First-principles data

crystal & system & theory & remark & result \\
\hline
initially bare amorphous InGaZnO4, then modified (added HF: 6.0 per nm²) & recoil ejection of F from the surface, kick along the outward normal to the F atom, which has 1 F-Zn and 1 F-In bonds to the surface and lies 0.38 Å below the highest atom, 1.16 nm² cell at 0 K, one trajectory after a recoil of 6.129 eV & r2SCAN molecular dynamics & the fragment may still share charge with the slab where its flight was stopped; a learned potential made the glass & potential energy gained by the system at time 65.42 fs 4.21 eV \\
rearranged form of amorphous HfO2 with F, then modified (added HF: 1.7 per nm²) & recoil ejection of HfF5 from the surface, 10.25 eV outward normal kick, whole HfF5 moiety with shared ligands, anchored by 1 Hf-O and 4 F-Hf bonds, Hf 1.84 Å below the highest atom, 1.19 nm² cell, 0 K, 1 trajectory & r2SCAN molecular dynamics & may be off, as the trajectory didn't conserve energy well; a learned potential made the glass & potential energy gained by the system at time 221.8 fs 6.77 eV; potential energy gained by the system at time 283.3 fs 7.25 eV; potential energy gained by the system at time 355.3 fs 7.19 eV \\
Si(100)-(2×1), with one H on each dimer atom, after 6.8 exchanges per nm² of H for F & one impact of a neutral 25 eV Ar atom, incident along the normal, aimed at a point 0.1 Å from the highest Si atom, on a line that passes 0.59 Å from F 1.5 Å above the top and 0.10 Å from Si at the top, slab at 0 K, depths below the host's highest atom, negative above it & r2SCAN molecular dynamics & one trajectory, not a mean & potential energy gained by the system at time 1.2 fs -0.01 eV; potential energy gained by the system at time 7.1 fs 0.13 eV; potential energy gained by the system at time 13.1 fs 1.78 eV; potential energy gained by the system at time 19.7 fs 8.13 eV; potential energy gained by the system at time 21.3 fs 8.52 eV; potential energy gained by the system at time 30.3 fs 2.40 eV \\
initially bare TiN(100), then modified (added F: 8.4 per nm²) & recoil ejection of TiF from the surface, kick along the outward normal to the group TiF as a whole, which has 5 Ti-N bonds to the surface and whose Ti lies 1.77 Å below the highest atom, 0.71 nm² cell at 0 K, one trajectory after a recoil of 10.97 eV & r2SCAN molecular dynamics & - & potential energy gained by the system at time 85.65 fs 5.91 eV; potential energy gained by the system at time 102.09 fs 6.71 eV; potential energy gained by the system at time 121.74 fs 7.47 eV; potential energy gained by the system at time 144.2 fs 8.11 eV; potential energy gained by the system at time 169.46 fs 8.02 eV \\
F-bearing amorphous SiO2, rearranged & one impact of a neutral 25 eV F atom, incidence along the surface normal, impact parameter 0.56 Å with respect to F at 1.4 Å depth and 0.92 Å with respect to Si at 2.3 Å depth, surface temperature 0 K, depth counted downward from the top host atom & r2SCAN molecular dynamics & one trajectory, not a mean; a learned potential made the glass & potential energy gained by the system at time 0.6 fs -0.03 eV; potential energy gained by the system at time 4.5 fs -0.06 eV; potential energy gained by the system at time 8.5 fs 1.00 eV; potential energy gained by the system at time 13.8 fs 10.36 eV; potential energy gained by the system at time 21.3 fs 1.48 eV; potential energy gained by the system at time 29.9 fs 6.38 eV \\
restructured bare β-Si3N4(0001) surface & one impact of a neutral 35 eV Ar atom, 0° incidence, targeted 0.1 Å from the highest atom, which is N, passing 0.10 Å from N level with the top and 1.47 Å from Si 0.6 Å under the top, 0 K slab, z positive into the surface from the host's highest atom & r2SCAN molecular dynamics & one trajectory, not a mean & potential energy gained by the system at time 1 fs 0.00 eV; potential energy gained by the system at time 6 fs 0.22 eV; potential energy gained by the system at time 11 fs 2.04 eV; potential energy gained by the system at time 16.1 fs 8.66 eV; potential energy gained by the system at time 17.2 fs 10.21 eV; potential energy gained by the system at time 23.2 fs 13.36 eV \\